Pt$_{6}$Cu$_{5}$Al(010) slab in Cmmm, 5.9-Å-thick slab by HSE06 → density of states within about 0.2 eV of the Fermi level 0.394 states/eV per atom
Hf$_{2}$NiP(010) slab in P2$_{1}$/m, 3.6-Å-thick slab by r2SCAN → density of states within about 0.2 eV of the Fermi level 1.002 states/eV per atom
Y$_{4}$AuAl$_{3}$(110) slab in P4/mmm, 5.0-Å-thick slab by r2SCAN (remark: doubtful) → density of states within about 0.2 eV of the Fermi level 0.753 states/eV per atom
V$_{4}$W$_{3}$Cr(110) slab in P4/mmm, 8.5-Å-thick slab by HISS → density of states within about 0.2 eV of the Fermi level 0.695 states/eV per atom
Pd$_{2}$NiF$_{8}$(100) slab in C2/m, 4.5-Å-thick slab by WC (remark: not the ground state) → density of states within about 0.2 eV of the Fermi level 0.892 states/eV per atom, spin polarisation near the Fermi level -41.54 %, largest spin moment on one atom 0.971 μB
LaPtRhGe2, (100) film, about 8 Å thick (on the ordered crystal's own axes), with Ir for the outermost Pt by PBEsol → density of states within about 0.2 eV of the Fermi level 0.578 states/eV per atom
IrZnIn2 in P63/mmc by HSE12 → density of states within about 0.2 eV of the Fermi level 0.176 states/eV per atom
Zr2Nb, (100) film, about 8 Å thick, with Ta for the outermost Nb by v2-sregTM → density of states within about 0.2 eV of the Fermi level 1.456 states/eV per atom
SrPdMnGe2 in I-4m2 by HISS → density of states within about 0.2 eV of the Fermi level 0.324 states/eV per atom, spin polarisation near the Fermi level 18.69 %, largest spin moment on one atom 4.194 μB
IrZn$_{2}$Ge in P6$_{3}$/mmc by r²SCAN+rVV10 → density of states within about 0.2 eV of the Fermi level 0.183 states/eV per atom
La3Ni2Si3 in Cmcm, (001) surface, 7.6 Å film by HSE06 → density of states within about 0.2 eV of the Fermi level 1.002 states/eV per atom
Sc$_{2}$FeAl$_{4}$Ge$_{2}$ in I4/mmm by EV93 → density of states within about 0.2 eV of the Fermi level 0.445 states/eV per atom
HfCuSi$_{2}$(100) slab in P4/nmm, 5.5-Å-thick slab by LDA → density of states within about 0.2 eV of the Fermi level 0.552 states/eV per atom
Zr2MoN3 in C2/m, (100) surface, 5.7 Å film by r2SCAN → density of states within about 0.2 eV of the Fermi level 0.298 states/eV per atom
Mg$_{2}$AuAg(110) slab in Fm$\bar{3}$m, 13.9-Å-thick slab by TM → density of states within about 0.2 eV of the Fermi level 0.334 states/eV per atom
BaAu$_{2}$GaAl(100) slab in I$\bar{4}$m2, 6.7-Å-thick slab by r2SCAN → density of states within about 0.2 eV of the Fermi level 0.474 states/eV per atom
BaPtAl$_{2}$(001) slab in Cmcm, 11.0-Å-thick slab by r²SCAN+SOC → density of states within about 0.2 eV of the Fermi level 0.598 states/eV per atom
TiIrCoAl in P4mm, (110) surface, 10.6 Å film by SG4 → density of states within about 0.2 eV of the Fermi level 0.427 states/eV per atom
Ni$_{5}$Ge(110) slab in Cmme, 8.1-Å-thick slab by HSE06 → density of states within about 0.2 eV of the Fermi level 0.264 states/eV per atom, spin polarisation near the Fermi level -0.28 %, largest spin moment on one atom 0.961 μB
Fr$_{2}$N$_{2}$Br(010) slab in C2/m, 7.4-Å-thick slab by PBEsol → density of states within about 0.2 eV of the Fermi level 0.522 states/eV per atom
Ti2Al3, (100) film, about 8 Å thick ({110} on the underlying cubic axes), with Ge for the outermost Al by HSE06 → density of states within about 0.2 eV of the Fermi level 0.461 states/eV per atom
LaIrSn$_{3}$(100) slab in I4mm, 11.9-Å-thick slab by HSE06 → density of states within about 0.2 eV of the Fermi level 0.303 states/eV per atom
CuGePSe(11$\bar{2}$0) slab in R3m, 5.8-Å-thick slab by r2SCAN → density of states within about 0.2 eV of the Fermi level 0.483 states/eV per atom
Rh$_{3}$Cu(11$\bar{2}$0) slab in P$\bar{6}$m2, 6.7-Å-thick slab by r²SCAN+SOC → density of states within about 0.2 eV of the Fermi level 1.679 states/eV per atom